DFT results

1. N2H4 adsorbed on Cl-precovered Ir(111) with 7.8 Cl atoms per nm², slab area 1.03 × 10⁻¹⁴ cm² per cell: rev-vdW-DF2 (remark: this method missed its lab check on clean surfaces; the layer rearranges into a higher form than its reference, and a lower one may exist; the search may have missed a lower arrangement of the layer) adsorption energy (negative if bound) -2.22 eV, change in adsorption energy from the clean surface (positive if weaker) -0.49 eV
2. (CH3)2NNH2 adsorbed on O-precovered Mo(110) with 10.7 O atoms per nm², slab area 1.12 × 10⁻¹⁴ cm² per cell: optB88-vdW//rev-vdW-DF2 (remark: the same calculation in rev-vdW-DF2 missed its lab check on clean surfaces; the layer rearranges into a higher form than its reference, and a lower one may exist; the layer has a lower arrangement that the search missed) adsorption energy (negative if bound) -2.03 eV, change in adsorption energy from the clean surface (positive if weaker) -0.22 eV
3. HCOOH adsorbed on Rh(111) precovered with 1.3 (Cp) per nm², 1.57 nm² cell: optB88-vdW//rev-vdW-DF2 (remark: the same calculation in rev-vdW-DF2 missed its lab check on clean surfaces) adsorption energy (negative if bound) -0.73 eV
4. CH3OH adsorbed on the Ru(10-15) surface precovered with 8.9 × 10^14 CO/cm², slab area 1.35 × 10⁻¹⁴ cm² per cell: optB88-vdW//rev-vdW-DF2 (remark: the same calculation in rev-vdW-DF2 missed its lab check on clean surfaces; the search may have missed a lower arrangement of the layer) adsorption energy (negative if bound) -0.95 eV, change in adsorption energy from the clean surface (positive if weaker) 0.09 eV
5. TiCl4 adsorbed on Al-terminated Al3Ti(110) precovered with 17.1 H per nm², slab area 1.4 × 10⁻¹⁴ cm² per cell: rev-vdW-DF2 (remark: this method missed its lab check on clean surfaces; an adsorbed state may be short-lived; the search may have missed a lower arrangement of the layer) adsorption energy (negative if bound) -1.24 eV
6. SiH3(NMe2) adsorbed on α-quartz SiO2(0001) with 9.7 F per nm², coverage 0.70 per nm², intact: RPBE-D3//r²SCAN+rVV10 (remark: not checked against measurements) adsorption energy (negative if bound) -0.26 eV
7. atomic Cl adsorbed on Si-terminated tetragonal WSi2(112) precovered with 16.9 F per nm², 1.24 nm² cell: RPBE//rev-vdW-DF2 (remark: the same calculation in rev-vdW-DF2 missed its lab check on clean surfaces; the surface itself rearranges; the layer rearranges into a higher form than its reference, and a lower one may exist; the layer has a lower arrangement that the search missed; may include a further rebuilding of the surface) adsorption energy (negative if bound) -2.10 eV, change in adsorption energy from the clean surface (positive if weaker) 1.39 eV
8. adsorbed C2H6 on Al-terminated Ni2Al3(10-11): RPBE//rev-vdW-DF2 (remark: the same calculation in rev-vdW-DF2 missed its lab check) adsorption energy (negative if bound) 0.09 eV, formation energy (against CH4(g) and H2(g)) 0.91 eV
9. C2H4 on clean GaN(10-10), molecular adsorbate, areal density 1.01 nm⁻²: rev-vdW-DF2//r²SCAN+rVV10 (remark: not checked against measurements) adsorption energy (negative if bound) -1.61 eV
10. F adatom on C-precovered, Al-terminated Al3Ta(110) (9.3 C/nm²), slab area 1.4 × 10⁻¹⁴ cm² per cell: rev-vdW-DF2 (remark: this method missed its lab check on clean surfaces; the surface itself rearranges; the layer rearranges into a lower form than its reference; the search may have missed a lower arrangement of the layer; may include a further rebuilding of the surface) adsorption energy (negative if bound) -6.80 eV, change in adsorption energy from the clean surface (positive if weaker) -1.22 eV
11. NF3 adsorbed on bare Cu(100), coverage 0.99 per nm², intact: r²SCAN+rVV10 (remark: this method missed its lab check; at best metastable, as a reacted form is lower in r2SCAN+rVV10) adsorption energy (negative if bound) -0.28 eV
12. CH3(ads) on CoSi2(111) (Si-term., 6.3 CH2CHCH2/nm² preadsorbed), slab area 1.12 × 10⁻¹⁴ cm² per cell: optB88-vdW//rev-vdW-DF2 (remark: the same calculation in rev-vdW-DF2 missed its lab check on clean surfaces; the surface itself rearranges; the search may have missed a lower arrangement of the layer) adsorption energy (negative if bound) -2.05 eV, change in adsorption energy from the clean surface (positive if weaker) 0.27 eV